Computed values

According to evGW0@r2SCAN, CdHgTe2 (P-4m2, No. 115) (1:1 superlattice) has a theoretical band gap Eg of 0.58 eV. At the HISS level, PbSiO4 (Cmmm) (on the lattice of SnSiO4) shows a theoretical band gap Eg of 3.84 eV. At the revTPSS level, RbCrSe2 (R3m, No. 160) shows a theoretical band gap Eg of 1.08 eV. According to DFT (PBEsol), GeCu2O4 (C2/c, No. 15) (+2.4% uniaxial strain parallel to [100]) has a theoretical band gap Eg of 0.00 eV. Experiment gives LiInSe2 (orthorhombic, Pna21) a band gap of 2.86 eV (direct). According to hybrid DFT (HSE06), LiInSe2 (R-3m) has a theoretical band gap Eg of 1.63 eV. At the hybrid DFT (HSE06) level, W3Mo (P4/nmm) shows a theoretical band gap Eg of 0.00 eV. Experiment gives SnS2 (2H, P-3m1) at ambient pressure a band gap of 2.2 eV (indirect). According to N12-SX, 2H-SnS2 (P-3m1, No. 164) (at p = 1.5 GPa) has a theoretical band gap Eg of 2.22 eV. At the hybrid DFT (HSE06) level, Sc2GaN3 (P21/m, No. 11) (using the Sc2InN3 cell parameters) shows a theoretical band gap Eg of 2.00 eV. According to AM05, InGa2Al3Sb6 (P3m1, No. 156) ((11-20) in-plane biaxial strain of +2%, no out-of-plane cell relaxation) has a theoretical band gap Eg of 0.00 eV. At the DFT (r2SCAN) level, Pb3Zn2Se5 (C2/m, No. 12) shows a theoretical band gap Eg of 0.54 eV. According to hybrid DFT (HSE06), Y6Zn3AlGa2 (Immm, No. 71) (+2.4% uniaxial strain parallel to [001]) has a theoretical band gap Eg of 0.00 eV. At the SOGGA level, Ti2Al3 (Fdd2, No. 43) shows a theoretical band gap Eg of 0.00 eV. According to hybrid DFT (HSE06), CdPbTeO6 (P312, No. 149) has a theoretical band gap Eg of 2.28 eV. At the r2SCAN+SOC level, Cs4Br3I (Cmmm, No. 65) (using the Fr4Br3I cell parameters) shows a theoretical band gap Eg of 4.19 eV. According to PBEsol+DMFT, LaPd2Au2Ag (Imm2, No. 44) has a theoretical band gap Eg of 0.00 eV. According to DFT (PBEsol), RbTaSI2Cl2 (C2, No. 5) has a theoretical band gap Eg of 1.61 eV. According to DD-r2SCANH, BiSbS2F2 (Pmn21, No. 31) has a theoretical band gap Eg of 2.60 eV. At the hybrid DFT (HSE06) level, LuCoIrGe2 (I-4m2) (-1.5% biaxial strain in the (001) plane) shows a theoretical band gap Eg of 0.00 eV. According to r2SCAN+D3(BJ), LaYO3 (P21/m) has a theoretical band gap Eg of 3.21 eV. According to hybrid DFT (HSE06), K2HgF5 (P4/mmm, No. 123) has a theoretical band gap Eg of 0.00 eV. At the vdW-DF3-opt2 level, TaNb3Se2 (P4mm, No. 99) ((001) biaxial strain, ε = +3%) shows a theoretical band gap Eg of 0.00 eV. According to HSE06+D3(BJ), GeBiTe3 (R-3, No. 148) (+3% uniaxial strain parallel to [1-100]) has a theoretical band gap Eg of 0.53 eV. At the GW (G₀W₀@HSE06) level, B2NP (R3m, No. 160) shows a theoretical band gap Eg of 1.39 eV. According to DFT (PBEsol), Ba2SrO3 (Immm, No. 71) has a theoretical band gap Eg of 2.02 eV.